Simulation summary

BST50 (Fm-3m) / GGA-PBE (remark: doubtful: it includes the strain energy of another functional's geometry) / energy of mixing from SrTiO3 and BaTiO3 in the I4/mcm structure: 6.229 meV/atom